Computed values

## GeSi5C6 (P3m1)
GFN1-xTB (tight binding) results
directionally averaged hole effective mass (harmonic mean): 1.048 mₑ

## Ag2Li2OI2 (I4/mmm)
HSE06@PBE results
computed band gap: 2.15 eV

## Ti3Nb3SnSb (R3)
PBEsol results
average volume per atom: 17.6 Å^3/atom

## WMoNi2 (Pmm2)
PBEsol results
average volume per atom: 12.8 Å^3/atom

## Cs2MnTe2 (Ibam)
WC results
highest spin moment of any atom: 4.128 μ_B

## CaPbTi2O6 (P4mm), at 2.5 GPa
PBE results
remark: without LO-TO splitting
ω_max(Γ): 827 cm-1

## PbC3 (P-4m2), on the lattice of GeC3
rev-vdW-DF2 results
elastic constant C33: 705.5 GPa
elastic constant C44: 157.1 GPa
Voigt-Reuss-Hill Poisson ratio ν_VRH: 0.358
longitudinal wave velocity of the polycrystalline aggregate: 7.324 km/s
transverse sound velocity vt of the polycrystalline aggregate: 3.446 km/s
ΘD (elastic): 560.4 K

## PbSi7C8 (Pm)
LDA results
electron effective mass: 0.27 mₑ

## hexagonal gadolinium(III) oxide, +1.6% uniaxial strain along [0001]
r2SCAN results
highest spin moment of any atom: 6.753 μ_B

## VMoC (P3m1)
SevenNet-l3i5 (machine-learned potential) results
average volume per atom: 11.9 Å^3/atom

## zirconium orthosilicate (ZrSiO4) (P-3m1)
PBE0 results
computed min. direct gap: 6.215 eV

## ScPd5 (F-43m)
PET-OMat-S (machine-learned potential) results
min. optical phonon freq. at Γ (imag. as negative): -45.93 cm-1